Calculated properties

SnGeTe2 (Pm)
functional: PET-OMat-S (machine-learned potential)
volume: 31 Å³/atom